Calculated properties

r2SCAN+rVV10 predicts that C4H12Cl4FeN [Pma2] has a mean N Bader volume of 7.3 Å³, a mean H Bader volume of 6.4 Å³, a mean Fe Bader volume of 11.1 Å³, a mean C Bader volume of 9.4 Å³ and a mean Cl Bader volume of 33.7 Å³. r2SCAN gives Ti4WIr3 [I4/mmm] a PDOS(EF) of titanium 3d orbitals per eV per atom of Ti of 0.45, a PDOS(EF) of tungsten 5d orbitals per eV per atom of W of 0.14 and a PDOS(EF) of iridium 5d orbitals per eV per atom of Ir of 0.50.